First-principles data

Crystal & Symmetry & System & Method & Remark & Result \\
\hline
antifluorite K$_{2}$S (111) surface & - & film 17.0 angstroms in thickness & PBE & - & theoretical minimum vertical band gap 2.304 eV \\
ZnS & Cm & P substituting for S (site 1 of 5), 1 in 15 & TPSS & doubtful: it includes the strain energy of another functional's geometry & substitution energy E$_{sub}$ 2.4 eV \\